{"compound": "Ir(111) surface with a 1/4 ML (2×2) oxygen overlayer in fcc hollow sites", "system": "Ru atom (in C14H17Ru; bonded to 10 C) of the adsorbed product of the step Ru(EtCp)2 → C14H17Ru* + H* (Ru(EtCp)2 dissociates at a C-H bond of an ethyl's CH3), areal coverage of 0.98 per square nanometer", "method": "r2SCAN+rVV10", "remark": "the product may have lower forms", "shortest Ru–C bond [angstrom]": 2.17, "largest bonded Ru–C distance [angstrom]": 2.22, "height h above the top non-H atom of the adsorbate-free slab [angstrom]": 3.7}
{"compound": "reaction MoCp(NH)* → Mo(NH)* + (Cp)* on Mo/N-terminated β-Mo2N(001)", "method": "harmonic transition-state theory on RPBE//rev-vdW-DF2", "remark": "the program warned about an electronic state; the saddle has no imaginary mode on a rigid slab; close to its periodic image, so may depend on the cell's size; a much lower path may exist; DFT didn't follow the whole path", "log10(k_rev/s⁻¹) at 300 °C, per site at unit coverages": 5.9}
{"compound": "amorphous InGaZnO4 with a low mass density of 5.53 g cm⁻³", "system": "O atom (bonded to 2 In and 1 Ga; 3.26 Å from the defect) at interstitial H (charge -1; as a hydroxyl; nearest metals In at 2.6 Å, In at 2.7 Å, In at 2.9 Å, Ga at 3.1 Å and In at 3.3 Å)", "method": "r²SCAN", "remark": "such values missed their lab check; a learned potential made the glass; metals trap two of the electrons, and in HSE06 such forms are almost never as stable as charge +1; the sign means little, as η is near 1", "NQCC C_Q for ¹⁷O [MHz]": 4.34, "EFG asymmetry parameter η": 0.98}
{"compound": "gaseous Ag(NH3)", "system": "name: amminesilver", "method": "ωB97X-D3(BJ)", "distance between Ag and N [angstrom]": 2.497}
{"compound": "alpha-Al2O3", "space_group": "R-3c", "system": "P on O's site, in its lowest form at each charge", "method": "DD-r2SCAN", "remark": "not checked against measurements", "(0/-1) thermodynamic transition level above the valence band edge [eV]": 5.63, "linear pressure coefficient of ε(0/-1) − E_VBM [meV/GPa]": 18, "d(EC − ET)/dp, 0/-1 level [meV/GPa]": 33}
{"compound": "H/AlN(000-1)", "system": "reaction H* + H* → H2(g) (recombinative desorption) at two neighbouring top atoms (N-H and N-H), H-covered to 0.75 monolayer, 1.00 nm² periodic surface cell", "method": "r2SCAN+rVV10", "remark": "not checked against measurements", "reaction energy with products at infinite separation [eV]": 4.81}
{"compound": "reaction Ru(C6H6)(chd)(g) + 12 HCOOH(g) → Ru(s) + 24 CO(g) + 19 H2(g)", "system": "chd: 1,3-cyclohexadiene", "method": "RPBE//rev-vdW-DF2", "remark": "this method missed its lab check, putting depositions too far uphill", "reaction energy (electronic) [eV]": 24.28, "reaction free energy at 200 °C with each gas at 1 bar [eV]": -0.74, "reaction free energy at 300 °C with each gas at 1 bar [eV]": -4.92, "reaction free energy at 400 °C with each gas at 1 bar [eV]": -9.12}
{"compound": "regular Si-Si bond with added 2 F near the interface of Si4O5N2 on Si(001)", "system": "depth in Si = 1.0 Å, relative to interface 1", "method": "HSE06", "remark": "one site in one model", "net spin moment, q = 0 [μ_B]": 0.00}
{"compound": "clean GaN (10-10)", "system": "reaction H2O(g) → OH* + H* (dissociative adsorption; OH goes to the Ga atom and H to the N atom) at two top atoms that surface each other across a trough (bare Ga and bare N), 1.32 nm² slab cell", "method": "HSE06-D3(BJ)//r2SCAN+rVV10", "remark": "not checked against measurements", "energy of the product relative to the separated reactants [eV]": -2.09}
{"compound": "α-cristobalite SiO2(101) with 4.9 single silanols per nm²", "system": "etch step (*O)SiF3 + MeOH(g) → *OH + SiF3(OCH3)(g) (MeOH breaking the last Si-O back bond; once the site has reacted with 2 HF), 1.63 nm² cell", "method": "r2SCAN+rVV10", "remark": "this method missed its lab check on barriers; a higher saddle may lie on the way; the saddle covers only a later part of the step", "energy barrier from the adsorbed reactants to the transition state [eV]": 1.17, "barrier height relative to the separated reactants [eV]": 0.40}
{"compound": "substitutional chlorine impurity (Cl_O) in an amorphous oxide of In and Ga in the atomic ratio 1:1", "system": "at an O site with original bond lengths of 1.84 and 1.86 Å (Ga–O) and 2.08 Å (In–O)", "method": "HISS", "remark": "a learned potential made the glass; not checked against measurements; one site in one model; the ion has left its site, so it's more like an interstitial near a neutral vacancy; includes a lasting rearrangement of the glass", "(+1/-1) thermodynamic transition level below the conduction band edge [eV]": -0.87}
{"compound": "zinc-blende SiGe", "space_group": "F-43m", "system": "interstitial Zn, an ordered alloy, net spin 0 μB at charge +2 and 1 μB at charge +1", "method": "r²SCAN", "remark": "one charge would lose its carrier to a band; such values missed their lab check", "Franck–Condon shift dFC in charge state +2, from the geometry of charge state +1 [eV]": 0.01, "Huang–Rhys factor on the q = +2 potential energy surface, starting from the q = +1 structure": 0.59, "effective vibrational energy ħΩ of the charge +2 state along the +2/+1 configuration coordinate [meV]": 25, "Franck–Condon shift dFC in charge state +1, from the geometry of charge state +2 [eV]": 0.01, "Huang–Rhys factor on the q = +1 potential energy surface, starting from the q = +2 structure": 0.59, "effective vibrational energy ħΩ of the charge +1 state along the +2/+1 configuration coordinate [meV]": 25}